PBEsol ΔSCF on r²SCAN geometries gives the C_O–Mg_Hf complex in baddeleyite-type HfO₂ (charge -2, on the O site with 3 Hf at 2.04 to 2.14 Å, atom: C with 1 O at 1.59 Å and 3 Hf at 2.15 to 2.33 Å, part of the defect) (remark: such values missed their lab check) a C 1s core-level shift with respect to the carbon interstitial in the +4 charge state of -9.51 eV.
r²SCAN ΔSCF on r²SCAN+rVV10 geometries gives a C atom (bonded to H, 2 C and Ru; one of 8 alike) of intact adsorbed Ru(EtCp)2 on pristine α-Al₂O₃(0001) (0.73 nm⁻² coverage) (remark: not checked against measurements) a core-level C 1s binding-energy shift (relative to C bonded to H, 2 C and Ru in gaseous Ru(EtCp)2, a mean over 8 such atoms) of 0.34 eV, an initial-state part of the C 1s shift (relative to C bonded to H, 2 C and Ru in gaseous Ru(EtCp)2, a mean over 8 such atoms) of 1.11 eV and a final-state (screening) part of the C 1s shift (relative to C bonded to H, 2 C and Ru in gaseous Ru(EtCp)2, a mean over 8 such atoms) of -0.77 eV.
RPBE ΔSCF on r²SCAN+rVV10 geometries gives a C atom (bonded to H and 2 C, and to Ta of the surface; one of 2 alike) of intact adsorbed HfCp(NMe2)3 on pristine Ta(110) (0.81 nm⁻² coverage) (remark: not checked against measurements; partly dissociated, with a bond stretched by over 18%) a core-level C 1s binding-energy shift (relative to C bonded to H, 2 C and Hf in gaseous HfCp(NMe2)3, after adding the adsorbate-free surface's work function) of -0.54 eV.
HSE06 ΔSCF on r²SCAN+rVV10 geometries gives a C atom (in C5H7O2; bonded to 3 H and C; one of 2 alike) of reacted acetylacetone (enol) (split into C5H7O2 (on Mg) and H (on O)) on bare (100) face of MgO (0.71 nm⁻² coverage) (remark: not checked against measurements; other products may be lower) a C 1s core-level shift relative to C bonded to 3 H and C in gas-phase Hacac, averaged over 2 such atoms of -1.53 eV.
PBEsol ΔSCF on r²SCAN+rVV10 geometries gives a C atom (in C2H7NSSb; bonded to 3 H and N; one of 2 alike) of the adsorbed product of the step O-Sb(NMe2)2* + H2S → O-Sb(NMe2)(SH)* + HNMe2 (earlier: Sb(NMe2)3 binds at O-H and loses NMe2 as HNMe2) on α-cristobalite SiO2(101) with 4.9 single silanols per nm² (coverage 0.61 per nm²) (remark: not checked against measurements; the product may have lower forms; less sure, as electrons probably drifted into a level that the hole pulls down) a core-level C 1s binding-energy shift (relative to C bonded to 3 H and N in gaseous Sb(NMe2)3) of 0.54 eV.
r²SCAN ΔSCF on r²SCAN+rVV10 geometries gives a C atom (in C2H5; bonded to 3 H and C; one of 2 alike) of reacted AlEt3 (split into C2H5Al (on Pt) and 2 × C2H5 (on Pt)) on pristine Pt(111) (0.94 nm⁻² coverage) (remark: not checked against measurements; other products may be lower) a core-level C 1s binding-energy shift (relative to C bonded to 3 H and C in gaseous AlEt3, after adding the adsorbate-free surface's work function) of -0.93 eV, an initial-state part of the C 1s shift (relative to C bonded to 3 H and C in gaseous AlEt3, after adding the adsorbate-free surface's work function) of 1.31 eV and a final-state (screening) part of the C 1s shift (relative to C bonded to 3 H and C in gaseous AlEt3, after adding the adsorbate-free surface's work function) of -2.24 eV.
PBEsol ΔSCF on r²SCAN+rVV10 geometries gives a C atom (bonded to H and 2 C) of intact adsorbed 2,2,6,6-tetramethyl-3,5-heptanedione (enol) on (0001) face of ruthenium with 25% of its hcp hollows filled by oxygen in a 2×2 superstructure (0.57 nm⁻² coverage) (remark: not checked against measurements) a core-level C 1s binding-energy shift (relative to C bonded to H and 2 C in gaseous Hthd, after adding the adsorbate-free surface's work function) of -0.39 eV.
PBEsol ΔSCF on r²SCAN+rVV10 geometries gives a C atom (in C3H9Pt; bonded to 3 H and Pt; C-Pt 2.13 Å; one of 2 alike) of reacted Pt(MeCp)Me3 (split into C3H9Pt (on Al) and C6H7 (on Al)) on pristine Al(111) (0.91 nm⁻² coverage) (remark: not checked against measurements; other products may be lower) a C 1s XPS chemical shift vs. C bonded to 3 H and Pt in gas-phase (MeCp)PtMe3 (adsorbate-free surface work function added) of -1.72 eV.
RPBE ΔSCF on r²SCAN+rVV10 geometries predicts that a C atom (bonded to 3 H and Al) of intact adsorbed AlMeCl2 on bare CoSi2(111), ending in a Si-Co-Si trilayer (coverage 0.91 per nm²) (remark: not checked against measurements; at best metastable, as a reacted form is lower) has a core-level C 1s binding-energy shift (relative to C bonded to 3 H and Al in gaseous AlMeCl2, after adding the adsorbate-free surface's work function) of -2.12 eV.
HSE06 ΔSCF on r²SCAN+rVV10 geometries gives a C atom (in C3H9Si; bonded to 3 H and Si, and to Cu of the surface) of reacted SiMe3Cl (split into C3H9Si (on Cu and O) and Cl (on Cu)) on bare (111) face of Cu₂O (0.81 nm⁻² coverage) (remark: not checked against measurements; another termination may be more stable; the surface is metastable, as it has a lower form; includes a rearrangement of the slab; other products may be lower) a C 1s CLS (ref.: C bonded to 3 H and 1 Si in gas-phase TMSCl) of -0.35 eV.
r²SCAN ΔSCF on r²SCAN+rVV10 geometries gives a C atom (bonded to 3 H and N; one of 2 alike) of intact adsorbed (3-dimethylaminopropyl)dimethylindium on pristine Cu(111) (1.14 nm⁻² coverage) (remark: not checked against measurements; partly dissociated, with a bond stretched by over 18%; at best metastable, as a reacted form is lower) a core-level C 1s binding-energy shift (relative to C bonded to 3 H and N in gaseous InMe2(dmp), after adding the adsorbate-free surface's work function) of -1.53 eV, an initial-state part of the C 1s shift (relative to C bonded to 3 H and N in gaseous InMe2(dmp), after adding the adsorbate-free surface's work function) of 0.59 eV and a final-state (screening) part of the C 1s shift (relative to C bonded to 3 H and N in gaseous InMe2(dmp), after adding the adsorbate-free surface's work function) of -2.12 eV.
r²SCAN ΔSCF on r²SCAN+rVV10 geometries predicts that a C atom (bonded to O, and to Ti of the surface) of intact adsorbed CO on bare anatase TiO2(101) (coverage 0.86 per nm²) (remark: not checked against measurements; less sure, as electrons probably drifted into a level that the hole pulls down) has a C 1s core-level shift (CLS) from the line of C bound to O in gas-phase CO of -2.04 eV and a final-state component ΔE_final of the C 1s shift from C bonded to O in CO gas of -3.26 eV.
r²SCAN ΔSCF on r²SCAN+rVV10 geometries predicts that a C atom (bonded to N and 3 C) of intact adsorbed tBuNH2 on pristine Mo(110) (0.89 nm⁻² coverage) (remark: not checked against measurements) has a core-level C 1s binding-energy shift (relative to C bonded to N and 3 C in gaseous tBuNH2, after adding the adsorbate-free surface's work function) of -0.16 eV, an initial-state part of the C 1s shift (relative to C bonded to N and 3 C in gaseous tBuNH2, after adding the adsorbate-free surface's work function) of 1.89 eV and a final-state (screening) part of the C 1s shift (relative to C bonded to N and 3 C in gaseous tBuNH2, after adding the adsorbate-free surface's work function) of -2.05 eV.
r²SCAN ΔSCF on r²SCAN+rVV10 geometries predicts that a C atom (bonded to 3 H and Si, and to Si of the surface) of intact adsorbed SiMe4 on pristine β-Si₃N₄(0001) (0.67 nm⁻² coverage) (remark: not checked against measurements; the surface is metastable, as it has a lower form; at best metastable, as a reacted form is lower) has a core-level C 1s binding-energy shift (relative to C bonded to 3 H and Si in gaseous SiMe4) of 0.62 eV, an initial-state part of the C 1s shift (relative to C bonded to 3 H and Si in gaseous SiMe4) of 2.26 eV and a final-state (screening) part of the C 1s shift (relative to C bonded to 3 H and Si in gaseous SiMe4) of -1.64 eV.
r²SCAN ΔSCF on r²SCAN+rVV10 geometries predicts that a C atom (in C2HF3O2; bonded to 3 F and C) of reacted CF3COOH (inserted into a surface Si-N bond) on amorphous Si₂N₂O terminated with 1.7 NH₂, 3.4 OH and 3.4 NH per nm² (0.85 nm⁻² coverage) (remark: not checked against measurements; one small patch, and a learned potential made the glass; the surface is metastable, as it has a lower form; other products may be lower) has a C 1s binding energy shift relative to C bonded to 3 F and C in gas-phase CF₃COOH of -1.88 eV, a C 1s BE shift due to initial-state effects (ref. C bound to 3 F and C in CF₃COOH vapour) of -0.63 eV and a final-state contribution to the C 1s core-level shift relative to C bonded to 3 F and C in gas-phase CF₃COOH of -1.25 eV.
r²SCAN ΔSCF on r²SCAN+rVV10 geometries predicts that a C atom (in C2H4; bonded to 2 H and C, and to 2 W of the surface) of the adsorbed product of the step Et* → CH2=CH2* + H* (earlier: Et is adsorbed alone) on pristine W(110) (0.88 nm⁻² coverage) (remark: not checked against measurements; the product may have lower forms) has a vacuum-referenced C 1s binding-energy shift (work function of the adsorbate-free surface added) vs. gas-phase C₂H₆ (C bonded to 3 H and C) of -1.67 eV, a C 1s core-level shift in the initial-state approximation (referenced to C bonded to 3 H and C in gas-phase C₂H₆, with the pre-adsorption work function added) of 2.17 eV and a final-state part of ΔBE(C 1s) vs. C bonded to 3 H and C in C₂H₆(g) (work function Φ of the adsorbate-free surface added) of -3.84 eV.
PBEsol ΔSCF on r²SCAN+rVV10 geometries predicts that a C atom (bonded to 3 H and C; C-C 1.52 Å) of intact adsorbed SiH3(NiPr2) on bare (10-10) face of AlN (1.08 nm⁻² coverage) (remark: not checked against measurements; at best metastable, as a reacted form is lower) has a C 1s binding energy shift relative to C bonded to 3 H and C in gas-phase SiH₃(NiPr₂) of -0.28 eV.
r²SCAN ΔSCF on r²SCAN+rVV10 geometries predicts that a C atom (in C8H24HfN4; bonded to 3 H and N; C-N 1.48 Å; one of 2 alike) of reacted Hf(NMe2)4 (turned into C8H24ClHfN4 (with Cl from the slab, on Si)) on Si0.5Ge0.5(100)-(2×1), with one Cl on each dimer atom (coverage 0.82 per nm²) (remark: not checked against measurements; one random arrangement of the alloy; other products may be lower) has a C 1s binding-energy shift relative to gas-phase Hf(NMe2)4 (C bonded to 3 H and N), averaged over 8 atoms of this kind of -0.34 eV, an initial-state C 1s binding energy shift vs. C bonded to 3 H and N in gas-phase Hf(NMe2)4, mean of 8 such atoms of 1.47 eV and a C 1s core-level shift, final-state (screening) term, referenced to the average over 8 C bound to 3 H and N in gaseous TDMAH of -1.81 eV.
HSE06 ΔSCF on r²SCAN+rVV10 geometries gives a C atom (bonded to H, O and 2 C) of intact adsorbed iPrOH on bare (110) face of InP (0.68 nm⁻² coverage) (remark: not checked against measurements) a C 1s core-level shift (CLS) vs. C bonded to H, O and 2 C in gas-phase iPrOH of -0.42 eV.
PBEsol ΔSCF on r²SCAN+rVV10 geometries predicts that a C atom (in C6H16NSi; bonded to H, 2 C and N; one of 2 alike) of reacted SiH3(NiPr2) (split into C6H16NSi (on Ga and N) and H (on Ga)) on bare (10-10) face of GaN (1.01 nm⁻² coverage) (remark: not checked against measurements; other products may be lower) has a core-level C 1s binding-energy shift (relative to C bonded to H, N and 2 C in gaseous SiH3(NiPr2)) of 0.03 eV.
PBEsol ΔSCF on r²SCAN+rVV10 geometries gives a C atom (bonded to 3 H and O; one of 4 alike) of intact adsorbed Hf(OMe)4 on hydroxylated monoclinic ZrO₂ (-111) facet with 4.5 μ-OH groups per nm² (0.75 nm⁻² coverage) (remark: not checked against measurements; a bond of the surface opens) a shift in carbon 1s binding energy from that of C bonded to 3 H and O in vapor-phase hafnium tetramethoxide of -0.70 eV.
PBEsol ΔSCF on HSE06 geometries gives a C atom (bonded to 1 H at 1.09 Å, 1 C at 1.68 Å and 2 Si at 1.86 Å; 0.5 Å from the defect's centre; 0.1 Å into the amorphous SiO2 from the interface at the Si face (0001) of 4H-SiC) at a C dangling bond (backed by three Si, a C adatom over a second-layer C) with added H (charge +2; 0.5 Å into the amorphous SiO2 from the interface at the Si face (0001) of 4H-SiC) in a stack of SiO2 on the polar faces of 4H-SiC (model 2) (remark: atoms' shifts narrowly missed their lab check; one small model of the interface; the defect has rebonded away from its first site; a final state kept from drawing electrons into an empty level; includes this model's interface dipole) a C 1s core-level shift (CLS) referenced to the average binding energy inside the 4H-SiC with the defect absent of 2.52 eV, a C 1s initial-state shift with respect to the average binding energy in the interior of the 4H-SiC without the defect of 2.54 eV and a final-state (FS) part of the carbon 1s photoemission line shift from the interior average of the 4H-SiC in the absence of the defect of -0.02 eV.
r²SCAN ΔSCF gives C on O's site next to Si on Hf's site in HfZrO4 (space group Pc) (polar orthorhombic phase, Hf and Zr in alternate (001) planes, charge +2, on the O site with 2 Hf at 2.12 to 2.24 Å and 2 Zr at 2.15 to 2.26 Å, atom: C with 2 O at 1.45 to 1.50 Å, 1 Si at 1.87 Å and 2 Zr at 2.43 to 2.82 Å, part of the defect) (remark: such values missed their lab check) a C 1s core-level binding energy shift relative to substitutional C on the O site in charge state -2 of 6.10 eV, an initial-state contribution to the C 1s core-level shift relative to substitutional C on the O site in charge state -2 of 5.47 eV and a final-state screening term in ΔEB(C 1s) relative to C_O(q = -2) of 0.63 eV.
r²SCAN ΔSCF on r²SCAN+rVV10 geometries predicts that a C atom (bonded to H and 2 C, and to 2 Ru of the surface) of intact adsorbed CoCp2 on bare (110) face of RuAl (1.00 nm⁻² coverage) (remark: not checked against measurements; partly dissociated, with a bond stretched by over 18%; may be in another magnetic state; at best metastable, as a reacted form is lower) has an EB(C 1s) + Φ(adsorbate-free surface) − EB(C 1s of C bonded to 4 H in gas-phase CH₄) of -1.32 eV, an initial-state C 1s binding energy shift (vs. C bound to 4 H in gaseous CH₄, work function of the adsorbate-free surface added) of 3.17 eV and a final-state (FS) term of the C 1s CLS (ref. C bound to 4 H in CH₄ gas, adsorbate-free surface WF added) of -4.49 eV.